Calculated properties

crystal  system  functional  remark  result
Si2N2O/Si(001) interface  Si atom (bonded to 2 O at 1.58 to 1.59 Å and 2 N at 1.68 to 1.69 Å; 4.1 Å into the amorphous Si2N2O from the interface) in a stack  HSE06 ΔSCF  atoms' shifts narrowly missed their lab check; one small model of the interface; the frozen core made Si's shifts 12% too large in test molecules; includes this model's interface dipole  core-level Si 2p binding-energy shift (relative to the mean line inside the Si) 2.51 eV
amorphous Al2O3 on amorphous SiO2  Si atom (bonded to 1 H at 1.47 Å and 3 O at 1.59 to 1.69 Å; bonded to the added H; 0.1 Å into the amorphous Al2O3 from the interface) at an O vacancy with added H (charge +1; 0.3 Å into the amorphous Al2O3 from the interface) in a stack  PBEsol ΔSCF on HSE06 geometries  atoms' shifts narrowly missed their lab check; one small model of the interface; includes a wider rearrangement of the stack; the frozen core made Si's shifts 12% too large in test molecules  core-level Si 2p binding-energy shift (relative to the same atom without the defect) 0.59 eV; initial-state part of the Si 2p shift (relative to the same atom without the defect) 0.67 eV; final-state (screening) part of the Si 2p shift (relative to the same atom without the defect) -0.08 eV